With DFT-PBEsol, we obtain for an Al6TaTi(010) slab (space group C2/m) (t_film = 9.5 Å) a calculated band gap E_g of 0.00 eV.